Within r2SCAN+rVV10, Pm-3m Sc3InN(110) on I4/mcm CuAl2(211) is found to have a W_sep of 2.22 J/m2, a minimum distance across the interface d_min of 2.67 Å and a work function of Sc₃InN minus that of CuAl₂ of -1.33 eV. Within r2SCAN+rVV10, Im-3m Fe(110) on R-3m PtCoO2(01-12) is found to have a W_sep of 3.56 J/m2, a minimum distance across the interface d_min of 2.03 Å and a work function of Fe minus that of PtCoO₂ of -0.08 eV. Within r2SCAN+rVV10, cubic YH₂(110) deposited on zircon-type HfSiO₄(101) (remark: this method failed a lab check: work of separation) is found to have a W_sep of 2.21 J/m2. cubic TiPtSn(110) deposited on trigonal Te(10-10) was studied in r2SCAN+rVV10, where its W_sep equals 1.54 J/m2, its minimum distance across the interface d_min equals 2.68 Å and its interface dipole Δ equals -0.08 eV. P63/mmc Al5C3N(0001) on P63/mmc MoS2(0001) was studied in r2SCAN+rVV10, where its W_sep equals 0.77 J/m2, its minimum distance across the interface d_min equals 2.60 Å and its interface dipole Δ equals -1.01 eV. Within r2SCAN+rVV10, hexagonal Ti₂AlC(0001) deposited on FeB-type ZrGe(001) is found to have a W_sep of 3.57 J/m2, a minimum distance across the interface d_min of 2.53 Å and a work function of Ti₂AlC minus that of ZrGe of 0.93 eV. Within r2SCAN+rVV10, Au(001) in contact with HfSiO₄(100) (remark: this method failed a lab check: a work of adhesion's change between two substrates) is found to have a W_sep of 0.71 J/m2, a W_ad (capped at 2γ_metal) of 0.71 J/m2 and a wetting angle θ of 119 deg. R-3m Bi2Se3(0001) on R-3m CdCN2(01-12) was studied in r2SCAN+rVV10, where its W_sep equals 0.38 J/m2, its minimum distance across the interface d_min equals 2.99 Å and its interface dipole Δ equals -0.32 eV. Within r2SCAN+rVV10, tetragonal TeO₂(101) deposited on trigonal GaAsO₄(0001) is found to have a W_sep of 1.28 J/m2 and a minimum distance across the interface d_min of 1.85 Å. Within r2SCAN+rVV10, monoclinic HfSe₃(001) deposited on cubic GeTe(110) is found to have a W_sep of 0.30 J/m2, a minimum distance across the interface d_min of 3.62 Å and an interface dipole Δ of 0.01 eV. RuAl(110) in contact with VB(111) was studied in r2SCAN+rVV10, where its W_sep equals 4.69 J/m2, its W_ad (capped at 2γ_metal) equals 4.69 J/m2, its wetting angle θ equals 43 deg and its equilibrium interface separation d_eq equals 1.74 Å. Im-3m Mo(110) on P63/mmc Hf(0001) was studied in r2SCAN+rVV10, where its W_sep equals 4.75 J/m2, its minimum distance across the interface d_min equals 2.61 Å and its work function of Mo minus that of Hf equals -0.01 eV.